According to GGA-PBEsol, the band of the bend of OH bonded to Si (mixed with the motion of the slab's own bonds; 4 modes per cell) on Si(100)-(2×1):H,OH (one of each per dimer, OH at the same end of every dimer in a row) (slab model with a cell area of 1.2 nm²) (remark: not checked against measurements) has an IR intensity per cell with the field normal to the surface of 60 km/mol.
According to GGA-PBEsol, the band of the symmetric C-H stretch of CH3 bonded to Si (one mode per cell) at the reacting site after the step N-H* + SiMe2(NMe2)2 → N-SiMe(NMe2)2* + CH4 on β-Si$_{3}$N$_{4}$(0001) with 6.0 NH$_{2}$/nm² and 6.0 NH/nm² (slab model with a cell area of 1.5 nm²) (remark: not checked against measurements; the product may have lower forms; rough, from few k-points) has an absolute IR intensity A per cell (E ∥ surface, both directions summed) of 7.8 km/mol.
At the GGA-PBEsol level, the band of the bend of OH bonded to Mo and Si (one mode per cell) at the reacting site before the step O-H* + O-MoCl4* → (O)2MoCl3* + HCl (earlier: MoCl5 binds at O-H and loses Cl as HCl) on amorphous SiO$_{2}$ surface model (OH coverage = 4.1 nm⁻²) (slab model with a cell area of 1.5 nm²) (remark: not checked against measurements; one small patch, and a learned potential made the glass) shows an IR intensity per cell with the field normal to the surface of 47 km/mol.
At the rev-vdW-DF2 level, the band of the antisymmetric C-H stretch of CH3 bonded to N (the lower in wavenumber of 2 such; 9 modes per cell) at the reacting site after the step Ge-H* + Hf(NMe2)4 → Ge-Hf(NMe2)3* + HNMe2 on Ge(100)-(2×1)-H phase with all dimers doubly occupied as H–Ge–Ge–H (slab model with a cell area of 1.3 nm²) (remark: not checked against measurements; the product may have lower forms) shows an IR intensity per cell with the field normal to the surface of 110 km/mol.
At the GGA-PBEsol level, the band of the antisymmetric Al-F stretch of F bonded to two Al (mixed with the motion of the slab's own bonds; skeletal bend at Al bonded to three F and three O; the lower in wavenumber of 2 such; 8 modes per cell) on fluorinated α-Al2O3(0001), with 15.3 bridging F per nm² (slab model with a cell area of 1.4 nm²) (remark: not checked against measurements; less sure, as it couples to atoms that were held; rough, from few k-points) shows an absolute IR intensity A per cell (E ∥ surface, both directions summed) of 6500 km/mol.
At the r²SCAN+rVV10 level, the band of the skeletal bend at Hf bonded to seven O (mixed with the Mo-C stretch of C bonded to Mo and O; one mode per cell) at the reacting site after the step Mo(CO)6 → Mo(CO)5* + CO on hydroxylated monoclinic HfO2(-111), with 2.3 terminal OH and 2.3 bridging OH per nm² (1.3 nm² cell) (remark: not checked against measurements; the product may have lower forms) shows an IR intensity per cell with the field normal to the surface of 6.9 km/mol.